First-principles data

## O vacancy near the amorphous Al2O3/β-Ga2O3(-201) interface, in the amorphous Al2O3, 1.1 Å away from interface 1
DFT-HSE06 results
remark: one site in one model; a metastable level; this method missed its lab check
(+1/0) trap energy level above the β-Ga2O3 valence band (ET − EV): 3.32 eV